* hexagonal La6AlSb2(10-10) surface (space group No. 189), t_film = 14.7 Å: r2SCAN surface energy 0.77 J/m2
* rhombohedral Y6MoO12 (space group No. 148), Hf-on-Y substitution (Hf_Y), site fraction 1/12: LDA computed gap between filled and empty levels 0.047 eV
* MgRh2Al (space group P4/mmm), (110) surface, 6.4 Å film: SCAN+rVV10 (remark: doubtful) density of states within about 0.2 eV of the Fermi level 0.594 states/eV per atom
* trigonal Hf6InGaN (space group No. 156): rVV10 formation energy -0.48 eV/atom